DFT results

tetragonal AlInLi2Se4 in #82 by PET-OMat-S (machine-learned potential) -> Voigt–Reuss–Hill shear modulus 16.65 GPa, Young's modulus E in the Hill approximation 42.90 GPa, elastic stiffness constant C11 47.75 GPa, elastic stiffness constant C12 23.44 GPa, elastic stiffness constant C13 28.25 GPa, elastic stiffness constant C33 49.47 GPa
orthorhombic CdSrBaAs2 in #36 by PET-OMAD-S+D3(BJ) (machine-learned potential) -> Voigt–Reuss–Hill shear modulus 26.36 GPa, Young's modulus E in the Hill approximation 65.83 GPa, Poisson's ratio (Hill) 0.249, polycrystalline P-wave velocity 3.690 km s⁻¹, isotropic aggregate VS 2.134 km s⁻¹, Debye temperature derived from elastic moduli 232.4 K